Calculated properties

At the r2SCAN level, terbium disulfide (space group P2_1/c, #14) (at a temperature of 300 K) shows a cubic anharmonic force as a percentage of the harmonic force at classical thermal displacements of 15, a four-phonon percentage of the total scattering rate of heat-carrying phonons of 5 and a percentage contribution of tunneling to thermal conductivity of 6.

According to r2SCAN, RbHf2(PO4)3 (space group R-3c) (at 300 K) has a cubic anharmonic force as a percentage of the harmonic force at classical thermal displacements of 13, a four-phonon percentage of the total scattering rate of heat-carrying phonons of 30 and a percentage contribution of tunneling to thermal conductivity of 33.

According to r2SCAN+U, FeGaMnO4 (space group Imma, #74) (at a temperature of 300 K) has a cubic anharmonic force as a percentage of the harmonic force at classical thermal displacements of 16, a four-phonon percentage of the total scattering rate of heat-carrying phonons of 4 and a percentage contribution of tunneling to thermal conductivity of 3.

According to r2SCAN, LaMg2N4V (space group Pmn2_1, #31) (at a temperature of 300 K) has a cubic anharmonic force as a percentage of the harmonic force at classical thermal displacements of 15, a four-phonon percentage of the total scattering rate of heat-carrying phonons of 4 and a percentage contribution of tunneling to thermal conductivity of 4.

According to r2SCAN+rVV10, AsCaMgPSr (space group Cmc2_1, #36) (at a temperature of 600 K) has a cubic anharmonic force as a percentage of the harmonic force at classical thermal displacements of 25, a four-phonon percentage of the total scattering rate of heat-carrying phonons of 8 and a percentage contribution of tunneling to thermal conductivity of 11.

At the r2SCAN level, AsPRu (space group P2/m, #10) (at a temperature of 300 K) shows a cubic anharmonic force as a percentage of the harmonic force at classical thermal displacements of 12, a four-phonon percentage of the total scattering rate of heat-carrying phonons of 3 and a percentage contribution of tunneling to thermal conductivity of 0.00.

At the r2SCAN level, La3AlCrS7 (space group P21) (at 600 K) shows a cubic anharmonic force as a percentage of the harmonic force at classical thermal displacements of 26, a four-phonon percentage of the total scattering rate of heat-carrying phonons of 15 and a percentage contribution of tunneling to thermal conductivity of 52.

At the r2SCAN+U level, La3MoO7 (space group P2_12_12_1, #19) (at a temperature of 300 K) shows a cubic anharmonic force as a percentage of the harmonic force at classical thermal displacements of 16, a four-phonon percentage of the total scattering rate of heat-carrying phonons of 9 and a percentage contribution of tunneling to thermal conductivity of 33.

At the r2SCAN+U level, nickel metasilicate (space group C2/c, #15) (at a temperature of 300 K) shows a cubic anharmonic force as a percentage of the harmonic force at classical thermal displacements of 14, a four-phonon percentage of the total scattering rate of heat-carrying phonons of 12 and a percentage contribution of tunneling to thermal conductivity of 9.

According to r2SCAN+rVV10, HoSI (space group Pmmn) (at 600 K) has a cubic anharmonic force as a percentage of the harmonic force at classical thermal displacements of 27, a four-phonon percentage of the total scattering rate of heat-carrying phonons of 33 and a percentage contribution of tunneling to thermal conductivity of 7.

At the r2SCAN level, calcium magnesium diphosphate (space group P-1, #2) (at a temperature of 300 K) shows a cubic anharmonic force as a percentage of the harmonic force at classical thermal displacements of 12, a four-phonon percentage of the total scattering rate of heat-carrying phonons of 15 and a percentage contribution of tunneling to thermal conductivity of 25.

At the r2SCAN level, La3O6Y (space group R-3, #148) (at a temperature of 600 K) shows a cubic anharmonic force as a percentage of the harmonic force at classical thermal displacements of 20, a four-phonon percentage of the total scattering rate of heat-carrying phonons of 6 and a percentage contribution of tunneling to thermal conductivity of 15.

According to r2SCAN+U, vanadium(IV) oxide(M) (at a temperature of 300 K) has a cubic anharmonic force as a percentage of the harmonic force at classical thermal displacements of 15, a four-phonon percentage of the total scattering rate of heat-carrying phonons of 11 and a percentage contribution of tunneling to thermal conductivity of 19.

According to r2SCAN+U, dysprosium orthochromite (space group Pnma, #62) (at a temperature of 600 K) has a cubic anharmonic force as a percentage of the harmonic force at classical thermal displacements of 19, a four-phonon percentage of the total scattering rate of heat-carrying phonons of 14 and a percentage contribution of tunneling to thermal conductivity of 11.

At the r2SCAN level, AgNa3O2 (space group Ibam, #72) (at a temperature of 300 K) shows a cubic anharmonic force as a percentage of the harmonic force at classical thermal displacements of 24, a four-phonon percentage of the total scattering rate of heat-carrying phonons of 8 and a percentage contribution of tunneling to thermal conductivity of 8.

At the r2SCAN level, Cl3La4NS3 (space group P6_3mc, #186) (at a temperature of 300 K) shows a cubic anharmonic force as a percentage of the harmonic force at classical thermal displacements of 16, a four-phonon percentage of the total scattering rate of heat-carrying phonons of 16 and a percentage contribution of tunneling to thermal conductivity of 26.

According to r2SCAN+U, Mg4MnO5 (space group C2/m, #12) (at a temperature of 600 K) has a cubic anharmonic force as a percentage of the harmonic force at classical thermal displacements of 18, a four-phonon percentage of the total scattering rate of heat-carrying phonons of 13 and a percentage contribution of tunneling to thermal conductivity of 12.

At the r2SCAN level, lutetium molybdate (space group C2/c, #15) (at a temperature of 300 K) shows a cubic anharmonic force as a percentage of the harmonic force at classical thermal displacements of 14, a four-phonon percentage of the total scattering rate of heat-carrying phonons of 12 and a percentage contribution of tunneling to thermal conductivity of 33.

According to r2SCAN+U, MgCoSiO4 (space group Pnma) (at 300 K) has a cubic anharmonic force as a percentage of the harmonic force at classical thermal displacements of 14, a four-phonon percentage of the total scattering rate of heat-carrying phonons of 5 and a percentage contribution of tunneling to thermal conductivity of 6.

According to r2SCAN, ν-DyBO3 (space group P-1) (at 300 K) has a cubic anharmonic force as a percentage of the harmonic force at classical thermal displacements of 13, a four-phonon percentage of the total scattering rate of heat-carrying phonons of 8 and a percentage contribution of tunneling to thermal conductivity of 12.

According to r2SCAN+U, trinickel tellurate (space group R3, #146) (at a temperature of 300 K) has a cubic anharmonic force as a percentage of the harmonic force at classical thermal displacements of 14, a four-phonon percentage of the total scattering rate of heat-carrying phonons of 3 and a percentage contribution of tunneling to thermal conductivity of 1.

According to r2SCAN, Sc3SnS6 (space group R-3) (at 300 K) has a cubic anharmonic force as a percentage of the harmonic force at classical thermal displacements of 18, a four-phonon percentage of the total scattering rate of heat-carrying phonons of 4 and a percentage contribution of tunneling to thermal conductivity of 9.

According to r2SCAN, inverse spinel copper(II) gallate (space group Imma, #74) (at a temperature of 600 K) has a cubic anharmonic force as a percentage of the harmonic force at classical thermal displacements of 23, a four-phonon percentage of the total scattering rate of heat-carrying phonons of 9 and a percentage contribution of tunneling to thermal conductivity of 7.

At the r2SCAN level, α-barium fluorozirconate (at a temperature of 300 K) shows a cubic anharmonic force as a percentage of the harmonic force at classical thermal displacements of 17, a four-phonon percentage of the total scattering rate of heat-carrying phonons of 15 and a percentage contribution of tunneling to thermal conductivity of 39.

At the r2SCAN level, Ca3GaP3 (space group Cmce, #64) (at a temperature of 600 K) shows a cubic anharmonic force as a percentage of the harmonic force at classical thermal displacements of 27, a four-phonon percentage of the total scattering rate of heat-carrying phonons of 11 and a percentage contribution of tunneling to thermal conductivity of 27.

At the r2SCAN level, Ba3Ge2Mg (space group Ibam, #72) (at a temperature of 600 K) shows a cubic anharmonic force as a percentage of the harmonic force at classical thermal displacements of 29, a four-phonon percentage of the total scattering rate of heat-carrying phonons of 13 and a percentage contribution of tunneling to thermal conductivity of 21.

At the r2SCAN+U level, spinel In2MnO4 (at a temperature of 600 K) shows a cubic anharmonic force as a percentage of the harmonic force at classical thermal displacements of 25, a four-phonon percentage of the total scattering rate of heat-carrying phonons of 10 and a percentage contribution of tunneling to thermal conductivity of 5.

According to r2SCAN, BiInPd2Zr2 (space group I-42d, #122) (at a temperature of 300 K) has a cubic anharmonic force as a percentage of the harmonic force at classical thermal displacements of 15, a four-phonon percentage of the total scattering rate of heat-carrying phonons of 3 and a percentage contribution of tunneling to thermal conductivity of 2.

At the r2SCAN+rVV10 level, In2AlSb3 (space group I-4m2) (at 300 K) shows a cubic anharmonic force as a percentage of the harmonic force at classical thermal displacements of 18, a four-phonon percentage of the total scattering rate of heat-carrying phonons of 21 and a percentage contribution of tunneling to thermal conductivity of 1.

According to r2SCAN+U+rVV10, Cl9Cs3V2 (space group P6_3/mmc, #194) (at a temperature of 300 K) has a cubic anharmonic force as a percentage of the harmonic force at classical thermal displacements of 25, a four-phonon percentage of the total scattering rate of heat-carrying phonons of 12 and a percentage contribution of tunneling to thermal conductivity of 20.

According to r2SCAN, H6NaRhSr (space group F-43m, #216) (at a temperature of 300 K) has a cubic anharmonic force as a percentage of the harmonic force at classical thermal displacements of 19, a four-phonon percentage of the total scattering rate of heat-carrying phonons of 15 and a percentage contribution of tunneling to thermal conductivity of 4.

According to r2SCAN+rVV10, Cs3SbO3 (space group P213) (at 300 K) has a cubic anharmonic force as a percentage of the harmonic force at classical thermal displacements of 25, a four-phonon percentage of the total scattering rate of heat-carrying phonons of 17 and a percentage contribution of tunneling to thermal conductivity of 26.